[r2SCAN+U] Ag2FeScO4 in P-3m1: maximum spin moment within an atomic sphere = 4.02 μ_B
[r2SCAN+rVV10] Tl3Bi3PaS8 in R-3m: maximum spin moment within an atomic sphere = 0.85 μ_B
[r2SCAN+U] Sr3MnHf2O9 in P-3m1: maximum spin moment within an atomic sphere = 2.59 μ_B
[DFT (r2SCAN)] Al1 Co1 Cu1 Sc1 in F-43m: maximum spin moment within an atomic sphere = 1.56 μ_B
[DFT (r2SCAN)] Mg1 Mn1 Pt2 in P4/mmm: maximum spin moment within an atomic sphere = 4.09 μ_B
[DFT (r2SCAN)] Fe3 Rh1 Ta2 in P6_3/mmc: maximum spin moment within an atomic sphere = 2.61 μ_B, relative energy of the lowest-lying non-altermagnetic spin structure (lowest altermagnet taken as zero) = -202 meV per magnetic atom
[r2SCAN+rVV10] Fe1 Rb3 S3 in P2_1/c: maximum spin moment within an atomic sphere = 3.50 μ_B, relative energy of the lowest-lying non-altermagnetic spin structure (lowest altermagnet taken as zero) = -147 meV per magnetic atom
[DFT (r2SCAN)] Cr4 Si5 Ta2 in Ibam: maximum spin moment within an atomic sphere = 1.65 μ_B
[r2SCAN+U+rVV10] Ni(NH3)2Cl2 in C2/m: maximum spin moment within an atomic sphere = 1.65 μ_B
[DFT (r2SCAN)] Ac1 Cr1 O6 Po1 in P-31c: maximum spin moment within an atomic sphere = 2.16 μ_B
[r2SCAN+U] Mg2TaVO6 in P21/m: maximum spin moment within an atomic sphere = 1.52 μ_B, relative energy of the lowest-lying non-altermagnetic spin structure (lowest altermagnet taken as zero) = -1.5 meV per magnetic atom
[DFT (r2SCAN)] Co2 Ga3 Y3 in Cmcm: maximum spin moment within an atomic sphere = 1.48 μ_B, relative energy of the lowest-lying non-altermagnetic spin structure (lowest altermagnet taken as zero) = -7.8 meV per magnetic atom